Simulation summary

BaPtIrGe2 (I-4m2) by GGA-PBEsol -> cell parameter a 4.076 Å, cell parameter along the c axis 12.72 Å
MoS₃TaTe (Pm), N_S center (site 1 of 6), sublattice concentration 1/12 by r2SCAN+D3(BJ) -> cell parameter a 5.716 Å, cell parameter along the b axis 3.270 Å, cell parameter along the c axis 13.20 Å, average bond length at the dopant site (3 nearest neighbors) 1.997 Å, relative change in mean atomic volume -1.121 %